Simulation summary

Cu₃Sn [I4/mmm, No. 139]
functional: PBEsol
remark: doubtful: two programs disagree under PBEsol
product of resistivity and electron mean free path along the c direction: 9.593 10⁻¹⁶ Ω m²

LaNiGe [P4/nmm, No. 129]
functional: r2SCAN
product of resistivity and electron mean free path along the c direction: 27.19 10⁻¹⁶ Ω m²

SrZn2Ag3 [P6/mmm], on the lattice of SrMg2Ag3
functional: PBEsol
product of resistivity and electron mean free path along the c direction: 9.042 10⁻¹⁶ Ω m²

IrNiSi [P4₂/mmc, No. 131]
functional: r²SCAN+rVV10
product of resistivity and electron mean free path along the c direction: 12.49 10⁻¹⁶ Ω m²

BaAuSn [P6₃/mmc, No. 194]
functional: r2SCAN
product of resistivity and electron mean free path along the c direction: 66.74 10⁻¹⁶ Ω m²

CaMgCu [I4mm, No. 107]
functional: r2SCAN
product of resistivity and electron mean free path along the c direction: 14.12 10⁻¹⁶ Ω m²

CaPdRhP₂ [I4̄m2, No. 119]
functional: r2SCAN
product of resistivity and electron mean free path along the c direction: 10.44 10⁻¹⁶ Ω m²

W2Al [I4/mcm], on the lattice of Nb2Al
functional: PBEsol
product of resistivity and electron mean free path along the c direction: 9.961 10⁻¹⁶ Ω m²

SrMg₂PtGa [I4mm, No. 107]
functional: PBEsol
product of resistivity and electron mean free path along the c direction: 11.95 10⁻¹⁶ Ω m²

ordered BaMg₁.₅Zn₀.₅ [R3̄m, No. 166]
functional: r2SCAN
product of resistivity and electron mean free path along the c direction: 11.88 10⁻¹⁶ Ω m²

Au₂AgSn₂ [P3m1, No. 156]
functional: PBEsol
product of resistivity and electron mean free path along the c direction: 16.43 10⁻¹⁶ Ω m²

Zr₃N₂ [R3m, No. 160]
functional: PBEsol
product of resistivity and electron mean free path along the c direction: 14.30 10⁻¹⁶ Ω m²

LaTaGe [P4/nmm, No. 129]
functional: r2SCAN
product of resistivity and electron mean free path along the c direction: 36.93 10⁻¹⁶ Ω m²

LaMgPtGe₂ [I4̄m2, No. 119], at the lattice parameters of SrMgPtGe₂
functional: r2SCAN
product of resistivity and electron mean free path along the c direction: 22.52 10⁻¹⁶ Ω m²

Cd4SnSb [P4/mmm], on the lattice of Mg4SnSb
functional: PBEsol
product of resistivity and electron mean free path along the c direction: 15.28 10⁻¹⁶ Ω m²

ZrAuZn [P6₃/mmc, No. 194]
functional: r2SCAN
product of resistivity and electron mean free path along the c direction: 5.501 10⁻¹⁶ Ω m²